Computed values

formula & case & method & remark & free-surface segregation energy from a substitutional site in bulk MoSi2 (negative if bound) (solute on the MoSi2 fracture surface) [eV] \\
\hline
P substituting for Si at the coincidence interface of tetragonal MoSi2(110) with Ti-terminated TiN(111) & one solute atom per 0.71 nm², matched at 4:9 surface cells, rotated by 0.1°, TiN strained by 0.9% and 0.6% & r2SCAN & not checked against measurements; an idealized interface, with no sites tried inside the TiN; the conductor would break within itself first & -0.38 \\